Computed values

| formula | case | method | remark | oxygen-17 quadrupolar coupling C_Q [MHz] | asymmetry parameter of the nuclear quadrupole interaction |
|---|---|---|---|---|---|
| amorphous InGaZnO₄ generated with a cooling rate of 270 K/ps | O atom (neighbours Ga at 1.84 Å (which has 4 O), In at 2.15 Å (6 O), In at 2.18 Å (4 O); 3.61 Å from the defect) at an O vacancy holding one H (charge -1; as H on metal; the missing O was bonded to 2 In and 1 Ga; nearest metals In at 1.8 Å, Ga at 2.1 Å, In at 2.4 Å, In at 3.5 Å and Ga at 3.5 Å) | DFT-r2SCAN | such values missed their lab check; a learned potential made the glass; it may ionize in a larger cell; metals trap two of the electrons, and in HSE06 such forms are almost never as stable as charge +1 | 5.94 | 0.30 |